Calculated properties

* ordered Sn0.4Ge0.6 (Cm), neutral missing germanium atom (next to 3 Ge and 1 Sn), in the tin-rich limit, using a cell of 30 atoms: HSE06 (remark: doubtful: it includes the strain energy of another functional's geometry) defect formation energy 1.5 eV
* Al3PAs2 (Imm2), (010) surface, 6.0 Å film: WC electron affinity 5.0 eV
* BiPt5Si (P4/mmm), neutral antisite bismuth on the platinum sublattice (11-fold site), cell size N_atoms = 28: r²SCAN largest shift of a host atom 0.343 Å
* TiV5 (C2/m): MEAM (force field) lowest optical phonon at the zone centre (negative if imaginary) 174.7 cm⁻¹
* CuHgSeBr (Pmma), In substituting for Hg (site 2 of 2), 1 in 8: r²SCAN lattice constant a 9.974 Å, lattice constant b 4.306 Å, lattice constant c 9.796 Å, mean distance from the doped site to its 2 nearest neighbours 2.782 Å, change in volume per atom 0.493 %
* Ni2GaGeO6 (R3), neutral Ga vacancy, 40-atom cell: HSE06 density of states within about 0.4 eV of the Fermi level 0.075 states/eV per atom, spin polarisation near the Fermi level 99.89 %, net spin moment of the cell 9 μB, largest spin moment on one atom 1.633 μB
* AgCa2InSe4 (I-42m): PET-MAD-S 1.6 (machine-learned potential) bulk modulus 39 GPa
* Mg2Pb4SSn2Te7 (P1): r²SCAN energy of formation -0.6 eV per atom
* ilmenite zinc metastannate, iron replacing zinc, site fraction 1/8: r²SCAN net spin moment of the cell 4.074 μB, largest spin moment on one atom 3.600 μB
* AgMnS4Ti (Imma), neutral antisite titanium on the manganese sublattice, cell size N_atoms = 28: MGGAC density of states within about 0.4 eV of the Fermi level 0.351 states/eV per atom, spin polarisation near the Fermi level 8.93 %, net spin moment of the cell 4.673 μB, largest spin moment on one atom 3.967 μB
* Co5Pd (P-3m1): SevenNet-0 (machine-learned potential) shear modulus (Hill average) 52.86 GPa, Young's modulus (Hill average) 144.0 GPa, elastic constant C11 269.9 GPa, elastic constant C12 177.9 GPa, elastic constant C13 103.4 GPa, elastic constant C33 267.0 GPa
* BGa3NP3 (Amm2), neutral antisite boron on the phosphorus sublattice (next to 2 B), cell size N_atoms = 32: r²SCAN largest shift of a host atom 0.275 Å
* NbS3Se3Sn2 (Cm): r2SCAN+D3(BJ)-ATM energy of formation -0.7 eV per atom
* (001) AlTa6W5 surface (Immm), 20.5 Å slab: r²SCAN density of states within about 0.2 eV of the Fermi level 0.667 states/eV per atom
* CaY2Au3 (P4/mmm): PET-OMat-S (machine-learned potential) (remark: without LO-TO splitting) top optical phonon 172 cm⁻¹
* Ba2CrMoO6 (Fm-3m), niobium replacing molybdenum, site fraction 1/4: GAM (remark: doubtful) density of states within about 0.4 eV of the Fermi level 0.275 states/eV per atom, spin polarisation near the Fermi level -60.41 %, net spin moment of the cell 9.427 μB, largest spin moment on one atom 2.773 μB